Computed values

At the ωB97M-V/C-PCM//B3LYP-D4 level, the aqueous cleavage of the Si-Si bond of SiH(OH)-Si on an edge of a ten-atom cage cut from silicon and capped with H, as on a (100) face (a cluster model of silicon) by HF with H3O⁺ (3 further explicit waters, etchant at 1 mol/L, its parts already together, associative path) (remark: this method missed its lab check) shows a Gibbs free energy of the reactant complex relative to the separated reactants at 25 °C of 24.7 kJ/mol, a ΔG at 25 °C from the separated reactants to the first transition state (Si–F bond formation with hydrogen transfer) of 88.2 kJ/mol, a Gibbs free energy of the intermediate (adduct) relative to the separated reactants at 25 °C of 87.5 kJ/mol, a Gibbs free energy of TS2 (Si–Si cleavage with 2 H transfers) relative to the separated reactants at 25 °C of 119.3 kJ/mol and a Gibbs free energy of the product complex relative to the separated reactants at 25 °C of -72.8 kJ/mol.

According to PBE0-D3(BJ)/SMD//B3LYP-D4, the aqueous cleavage of the Si-O bond of Si(CH3)(OH)2-OSiH3 (a cluster model of a low-k organosilicate) by acetic acid (3 extra explicit H2O, [etchant] = 1 M, associative pathway) (remark: this method missed its lab check) has a Gibbs free energy of the reactant complex relative to the separated reactants at 25 °C of 10.5 kJ/mol, a ΔG at 25 °C from the separated reactants to the first transition state (Si–O bond formation with hydrogen transfer) of 77.4 kJ/mol, a Gibbs free energy of the intermediate (adduct) relative to the separated reactants at 25 °C of 79.4 kJ/mol, a ΔG of TS2 vs. separated reactants (Si–O cleavage, 25 °C) of 85.1 kJ/mol and a Gibbs free energy of the product complex relative to the separated reactants at 25 °C of 42.7 kJ/mol.

At the LC-ωPBE-D3(BJ)/SMD//B3LYP-D4 level, the reaction in water in which H2O2 oxidizes the Si–H bond of Si(SiH3)3–H (a molecular model of silicon) (concerted (one-step) oxidation with 1 M etchant and no further explicit water molecules) (remark: this method missed its lab check) shows a Gibbs free energy of the reactant complex relative to the separated reactants at 25 °C of 25.4 kJ/mol and a Gibbs free energy of the product complex relative to the separated reactants at 25 °C of -385.9 kJ/mol.

According to PBE0-D3(BJ)/SMD//B3LYP-D4, hydrolysis of the Si–O bond in the SiO2 cluster model Si(OSiH3)F2-OSiH3 by H2O in aqueous solution (no additional explicit waters, 1 M etchant, direct pathway without adduct formation) (remark: this method missed its lab check) has a Gibbs free energy of the reactant complex relative to the separated reactants at 25 °C of 16.6 kJ/mol, a transition-state Gibbs energy measured from the separated reactants, for formation of one Si-O bond, breaking of another and transfer of H, 25 °C of 123.1 kJ/mol and a Gibbs free energy of the product complex relative to the separated reactants at 25 °C of 25.3 kJ/mol.